When an atomic Br adsorbate on Si(111) capped with one H per top Si atom (coverage 0.87 per nm²) is calculated with RPBE-D3//r2SCAN+rVV10 (remark: not checked against measurements), the adsorption energy (negative if bound) is -0.97 eV and the adsorption energy (against half a free Br2 molecule) is 0.14 eV.

When the decomposition of surface-bound CH₃CH₂OH to surface-bound CH₃CHOH and H on Ru(0001) with 5.9 coadsorbed Cl atoms per nm² (1.02 nm² cell) is calculated with optB88-vdW//rev-vdW-DF2 (remark: not checked against measurements), the reaction energy (each species adsorbed separately) is 0.40 eV.

We ran r2SCAN+rVV10 on rev-vdW-DF2 geometries on an ordered monolayer of the amine C12H27N (R-NH2 → RNH2*, R = dodecyl) on bare Ir(111) surface (5.24 molecules per nm², 1 per cell) (remark: not checked against measurements; a thicker slab probably binds a little more strongly) and found that its reaction energy per molecule (from the uncoated surface and the gas, negative if favourable) is -1.99 eV.

When a Pt atom occupying a Ga lattice site in beta-Ga₂O₃ (charge 0, spin 1/2, on the Ga site with 6 O at a mean 2.00 Å, about C1 symmetry, nucleus: Ga with 6 O at 1.93 to 2.13 Å, 3.13 Å from the atom with the most spin) is calculated with PBEsol on HSE06 geometries, the quadrupole coupling eQVzz/h of ⁶⁹Ga is 15.6 MHz and the net spin on the atom (in its Voronoi cell) is -0.001 electrons.

When the band of the Si-O stretch of OH bonded to Si (the lower in wavenumber of 2 such; one mode per cell) at the reacting site after the step O-H* + Hf(NEtMe)4 → O-Hf(NEtMe)3* + HNEtMe on OH-terminated amorphous SiO₂ (4.1 OH nm⁻²) (1.5 nm² cell) is calculated with rev-vdW-DF2 (remark: one small patch, and a learned potential made the glass; the product may have lower forms), the mean length of the stretching bonds is 1.639 Å.

We ran transition-state theory on HSE06//r2SCAN+rVV10 with r2SCAN+rVV10's prefactor on an isolated H adatom on the bare InP(110) surface (remark: the same calculation in r2SCAN+rVV10 missed its lab check on barriers) and found that its rate per path of hopping in the second easiest direction (25 °C) is 1e-12 s⁻¹, its rate per path of hopping in the second easiest direction (100 °C) is 1.2e-07 s⁻¹, its rate per path of hopping in the second easiest direction (250 °C) is 0.079 s⁻¹ and its rate per path of hopping in the second easiest direction (400 °C) is 140 s⁻¹.

We ran HSE06-D3(BJ)//r2SCAN+rVV10 on the reaction Mg(C5H5)2(g) → MgC5H5* + C5H5* (dissociative adsorption; MgC5H5 goes to the N atom and C5H5 to the In atom) at two top atoms that face each other across a trough (bare In and bare N) on InN(112̄0) surface without adsorbates (1.40 nm² cell) (remark: r2SCAN+rVV10 missed its lab check on barriers; a higher saddle may lie on the way; a lower path may exist; the saddle may be that of another motion) and found that its activation barrier (from the adsorbed state) is 1.43 eV, its transition-state energy (relative to the separated reactants) is -0.90 eV and its reverse barrier (from an intermediate) is 0.61 eV.

When P-3m1 HfS₂ doped with 6.2×10^20 cm^-3 Cl on S sites (2.08% substitution) (bulk layered crystal, periodic array of neutral dopants, at the undoped r2SCAN+rVV10 lattice, no spin-orbit coupling) is calculated with TASK on r2SCAN+rVV10 geometries (remark: the same calculation in HSE06 missed its lab check), the optical effective mass (undoped host with as many electrons in rigid bands) is 0.707 m_e and the unscreened plasma energy (undoped host with as many electrons in rigid bands) is 1.10 eV.

When a Sn atom (bonded to 4 Cl, and to O of the surface) of intact adsorbed SnCl4 on hydroxylated m-HfO₂(1̄11) with terminal and bridging OH coverages of 2.3 and 2.3 nm⁻² (coverage 0.76 per nm²) is calculated with r2SCAN ΔSCF on r2SCAN+rVV10 geometries (remark: its lab check passed, but had no case like this; its calibration, in a metal, may not carry over; a bond of the surface opens), the core-level Sn 3d5/2 binding energy (from the vacuum level of the adsorbate-free surface, calibrated to one measured line) is 493.02 eV.

When Sb on a lattice site complexed with F in an interstitial position in diamond-cubic Ge (space group Fd3̄m) (at the measured lattice, charge 0) is calculated with DFT (r2SCAN) (remark: such values missed their lab check; one k-point can split like atoms by about 0.3 eV), the initial-state Ge 2p binding-energy shift from the perfect crystal (mean over 3 atoms 2.5 Å from the defect's centre) is 0.09 eV, the initial-state Ge 2p binding-energy shift from the perfect crystal (mean over 3 atoms 3.1 Å from the defect's centre) is -0.04 eV, the initial-state Ge 2p binding-energy shift from the perfect crystal (mean over 3 atoms 3.7 Å from the defect's centre) is -0.08 eV, the initial-state Ge 2p binding-energy shift from the perfect crystal (one atom 3.8 Å from the defect's centre) is 0.01 eV, the initial-state Ge 2p binding-energy shift from the perfect crystal (mean over 4 atoms 4.2 Å from the defect's centre) is 0.02 eV and the initial-state Ge 2p binding-energy shift from the perfect crystal (mean over 3 atoms 5.5 Å from the defect's centre) is -0.16 eV.

When polar orthorhombic (Pca21) Hf₀.₅Zr₀.₅O₂ with Y on 12.5% of the cation sites and W on 6.25% of the cation sites (stress-free, one quasi-random Hf13Zr13Y4W2O64 cell, lowest unconstrained path found for polarization reversal in 32 formula units) is calculated with r2SCAN+rVV10 (remark: not checked against measurements), the switching barrier is 18.8 meV per formula unit.

We ran harmonic transition-state theory on RPBE//rev-vdW-DF2 on the decomposition of surface-bound MoF₆ to surface-bound MoF₅ and F on Mo(110) with 10.7 coadsorbed O atoms per nm² (1.12 nm² cell) (remark: the layer rearranges into a higher form than its reference, and a lower one may exist; an adsorbed state may be short-lived; the layer has a lower arrangement that the search missed) and found that its log10 of the forward rate constant in s⁻¹ (200 °C) is 8.6, its log10 of the forward rate constant in s⁻¹ (300 °C) is 9.3 and its log10 of the forward rate constant in s⁻¹ (400 °C) is 9.8.

When a Ga atom (bonded to 4 O; 3.91 Å from the defect) at an O vacancy holding one H (charge +1; as H on metal; the missing O was bonded to 1 In and 2 Ga; nearest metals Ga at 1.9 Å, In at 2.2 Å, Ga at 2.3 Å, Ga at 3.1 Å and Ga at 3.7 Å) in amorphous ternary oxide containing indium and gallium in a mole ratio of 1 to 2 is calculated with DFT (r2SCAN) (remark: not checked against measurements; a learned potential made the glass; without the cell's charged background, about 0.2 eV higher per unit of positive charge; with the core hole its sign may differ), the initial-state Ga 1s binding-energy shift (relative to its element's mean in the defect-free film) is 0.24 eV and the initial-state Ga 1s binding-energy shift (relative to the same atom without the defect) is 0.03 eV.

When an O atom (neighbours Ga at 1.83 Å (which has 3 O), Zn at 1.95 Å (4 O), Zn at 1.99 Å (4 O); 2.48 Å from the defect) at an O vacancy holding one H (charge 0; as H on metal; the missing O was bonded to 1 Ga and 2 Zn; nearest metals Zn at 1.8 Å, Zn at 2.1 Å, Zn at 2.7 Å, Ga at 2.7 Å and Zn at 2.8 Å) in amorphous ternary oxide containing gallium and zinc in a mole ratio of 1 to 5 is calculated with DFT (r2SCAN) (remark: a learned potential made the glass; this form is never the stable one in HSE06), the net s spin on the atom (in its PAW sphere) is 0.009 electrons and the net p spin on the atom (in its PAW sphere) is 0.115 electrons.

When a vanadium atom occupying a Ga lattice site in zinc-blende GaP (space group F4̄3m) (net spin 2 μB at charge 0 and 3 μB at charge -1) is calculated with hybrid DFT (HSE06), the mass-weighted displacement ΔQ between the charge states (0/-1) is 2.05 amu^½ Å and the largest displacement of an atom between the charge states (0/-1) is 0.18 Å.

We ran LAK on r2SCAN geometries on an O atom (bonded to 3 Ga; 2.99 Å from the defect) at an O vacancy holding one H (charge +1; as H on metal; the missing O was bonded to 1 In and 3 Ga; nearest metals Ga at 1.9 Å, Ga at 2.1 Å, Ga at 2.5 Å, In at 2.5 Å and Ga at 3.2 Å) in In-Ga-Zn oxide (amorphous, 1:4:1 metal atomic ratio) (remark: such values missed their lab check; a learned potential made the glass) and found that its quadrupole coupling C_Q of ¹⁷O is 4.91 MHz.

We ran RPBE on rescaled rev-vdW-DF2 geometries on inward migration of O at the mixed Mo/Si-terminated (110) surface of tetragonal MoSi₂ (1.9 O atoms/nm², from its most stable site up to 2.15 Å deep to that 2.15 to 4.3 Å deep) (remark: not checked against measurements; a host atom moved far off its site) and found that its overall barrier (without zero-point energy) is 2.41 eV.

When an As vacancy near the interface of Al2O3 on As-terminated GaAs(001) (6.5 Å into the GaAs from interface 1, the upper As-terminated (001) face of GaAs against Al2O3, at a site bonded to 4 Ga, Fermi level at the VBM of GaAs, against grey As) is calculated with hybrid DFT (HSE06) (remark: one site in one model; not checked against measurements), the formation energy (charge +3) is 3.16 eV, the formation energy (charge +2) is 3.25 eV, the formation energy (charge +1) is 2.88 eV and the formation energy (charge 0) is 3.64 eV.

We ran RPBE+D4 on H at the coincidence interface of Cu(111) with two sheets of 2H-MoS2 (one solute atom per 1.04 nm², matched at 19:12 surface cells, rotated by 6.6°, MoS2 strained by -0.2% and -0.2%) (remark: not checked against measurements; an idealized interface, with no sites tried inside the MoS2) and found that its segregation energy from an interstitial site in bulk Cu (negative if bound) (most stable site) is 0.02 eV.

We ran DFT (LDA) on Pca21 HfO₂ with S replacing 6.25% of the anions (stress-free, Hf32O60S4 cell, uniform polarization reversal with oxygen crossing the cation planes, through Pbcm) (remark: the same calculation in r2SCAN+rVV10 missed its lab check; real films switch at far lower fields) and found that its intrinsic coercive field from the path's steepest slope (forward) is 12.9 MV/cm and its intrinsic coercive field from the path's steepest slope (backward) is 12.9 MV/cm.

When an extra Ni atom in porous organosilicate glass (SiCOH) with two methyl groups to three Si (charge +1, mean over cells' lowest sites) is calculated with DFT (r2SCAN) (remark: the glass is a bond-switching model), the Bader charge of Ni is 0.75 e and the net spin moment is 1 μB.

We ran DFT-PBEsol on the band of the Ti-O stretch of O bonded to two Al and Ti (mixed with the Al-O stretch of O bonded to two Al and Ti; one mode per cell) at the reacting site after the step O-SiMe3* + TiCl4 → O-TiCl3* + SiMe3Cl (earlier: SiMe3(NMe2) binds at O-H and loses NMe2 as HNMe2) on hydroxyl-covered (0001) face of alpha-Al₂O₃ with 15.3 bridged OH groups/nm² (1.4 nm² cell) (remark: not checked against measurements; the product may have lower forms) and found that its infrared intensity (per cell, field normal to the surface) is 92 km/mol.

When an In atom (with a share of the trapped electrons; neighbours O at 2.09, 2.20, 2.20 and 2.46 Å; nearest metal In at 3.13 Å; 1.71 Å from the defect) at an O vacancy (charge 0; the missing O was bonded to 3 In and 1 Zn; nearest metals In at 1.7 Å, In at 2.2 Å, Zn at 2.3 Å, In at 2.7 Å and Zn at 3.4 Å) in amorphous ternary oxide containing indium and zinc in a mole ratio of 2 to 1 is calculated with DFT (r2SCAN) (remark: a learned potential made the glass; it may ionize in a larger cell), the gain of s electrons in the atom's sphere (relative to the same atom without the defect) is 0.14.

We ran DD-PBE0 on HSE06 geometries on a Bi atom occupying a Zn lattice site in wurtzite ZnO (space group P6₃mc) (charge +2, spin 1/2, about C3v symmetry, nucleus: O with 3 Zn at 2.06 to 2.07 Å and 1 Bi at 2.11 Å, 3.38 Å from the atom with the most spin) and found that its isotropic ¹⁷O hyperfine coupling a is -59.7 MHz, its axial ¹⁷O hyperfine coupling b (A∥ = a + 2b) is -28.4 MHz, its quadrupole coupling eQVzz/h of ¹⁷O is -3.97 MHz and its net spin on the atom (in its Voronoi cell) is 0.160 electrons.